Simulation summary

| compound | space group | case | theory | lattice parameter a [Å] | cell parameter along the b axis [Å] | c lattice constant [Å] | calculated density [g/cc] | nearest-neighbor distance averaged over all atoms [Å] | ⟨d⟩ from the Cd site to its 2 NNs [Å] |
|---|---|---|---|---|---|---|---|---|---|
| Cd1 Cu1 I1 P1 | Pmm2, #25 | at 1 GPa | DFT-r2SCAN | 3.757 | 4.256 | 6.454 | 5.371 | 2.415 | 2.483 |